pristine copper (111) substrate, surface Cu atom (bonded to 9 Cu, and to Zr of the adsorbate; 0.3 Å below the adsorbate-free surface's top heavy atom) beside intact adsorbed ZrBr4, surface coverage 1.14 nm⁻² by PBEsol ΔSCF on r2SCAN+rVV10 geometries (remark: its lab check passed, but had no case like this) => Cu 2p3/2 XPS peak position on a Fermi-referenced binding-energy scale calibrated with one measured line 933.32 eV, XPS chemical shift of Cu 2p3/2 from the substrate component 0.51 eV